Y2MoO6 (Aea2), keeping the Bi2MoO6 lattice; HSE06; computed smallest direct gap: 4.190 eV
Mg2Zn5O7 (Imm2); rigid-ion Morse (force field); volume: 11.8 Å³/atom
HfWN2 (P-6), +0.8% biaxial strain in the (10-10) plane; HSE06; density of states within about 0.4 eV of the Fermi level: 0.112 states/eV per atom
Pb3NiN2O (P4/mmm); r²SCAN; density: 9.787 g/cm³; mean distance to the nearest neighbour: 2.232 Å; lattice constant a: 3.719 Å; mean distance from the Pb site to its first shell of neighbours: 2.629 Å
ordered NaO4I0.5Br0.5 (I-4m2); MACE-MPA-0+D3(BJ) (machine-learned potential) (remark: doubtful: it relaxed to a cell whose proportions differ from the given one's by over 8%); formation energy: -0.69 eV/atom
HfZrTaSe6 (R3); TASK; computed band gap: 0.00 eV
Pb3CdSe2Te2 (R-3m); SevenNet-0 (machine-learned potential); formation energy: -0.47 eV/atom
Hf2RuPdAs2 (I-42d); GW (G0W0 from r2SCAN); computed smallest direct gap: 0.716 eV
MgZnHfO4 (Imma); GW (G0W0 from r2SCAN); computed smallest direct gap: 5.503 eV
Mn2Ru3Pt2Ni3 (P4/mmm); r²SCAN (remark: doubtful); formation energy: -0.06 eV/atom
CoMn (Pnma); PBEsol; volume: 10.0 Å³/atom
ordered In0.6Al0.4P0.2Sb0.8 (C2), -3% isotropic strain within the (001) plane; PBEsol; volume: 28.9 Å³/atom
Mo2Ag2NiAl3 (P4mm); LDA (remark: doubtful: it includes the strain energy of another functional's geometry); formation energy: 0.08 eV/atom
AuNiAl2 (P3m1); PET-OMat-S (machine-learned potential); elastic constant C44: 48.72 GPa; Poisson's ratio (Hill average): 0.375; longitudinal speed of sound in a polycrystal: 4.380 km/s; transverse speed of sound in a polycrystal: 1.957 km/s; elastic Debye temperature: 265.7 K
Ca2Co2CuO5 (Amm2), under biaxial strain of +2% in the (001) plane, other dimensions fixed; PET-OMat-S (machine-learned potential); energy relative to the unstrained cell: 5.385 meV/atom; mean in-plane stress, positive in tension: 3.287 GPa
ThFe2Si2 (I4/mmm), -3.6% uniaxial strain parallel to [100]; PET-OMat-S (machine-learned potential); volume: 15.5 Å³/atom
Cu2ZnCl4 (I-42m); HSE06; computed smallest direct gap: 3.136 eV
ordered Mg0.5Zn0.5Pd (Fm-3m); r²SCAN; volume: 14.7 Å³/atom
WSbBi (I4/mmm); r2SCAN+rVV10; formation energy: 0.24 eV/atom
orthorhombic YbFeO3 (Pnma); PBEsol (remark: doubtful); formation energy: -2.26 eV/atom
Mo2TaVSe8 (Pmm2); HSE12s; largest spin moment on one atom: 1.649 μB
ZrSi3C4 (Amm2); PBEsol; elastic Debye temperature: 672.2 K; hole mass (harmonic mean over directions): 1.250 m_e
Ca3Ag2Zn2P4 (P-3m1); PET-OMat-S (machine-learned potential) (remark: without LO-TO splitting); highest zone-center phonon frequency: 288 cm-1
CuCAsS (R3m); PET-OMat-S (machine-learned potential) (remark: without LO-TO splitting); highest zone-center phonon frequency: 1259 cm-1